ZnNi4U in F-43m, #216 by GGA-PBEsol -> DOS within ~0.4 eV of E_F 1.396 states/eV per atom